DFT results

| formula | symmetry | system | method | result |
|---|---|---|---|---|
| Cs5SbTe4O4F26 | P1, no. 1 | - | r2SCAN meta-GGA | calculated energy band gap 3.82 eV |
| chalcopyrite LiGaTe2 | I-42d | - | r2SCAN meta-GGA | magnetic moment per atom 0.00 μ_B/atom |
| Cu3Bi2Cs3O6 | R-3m, no. 166 | (0001) slab | r2SCAN meta-GGA | γ_surf 0.16 J/m2 |
| Nb4MgC2 | P6_3/mmc, no. 194 | neutral carbon-site vacancy (VC), C-rich | r2SCAN meta-GGA | E_form 3.21 eV |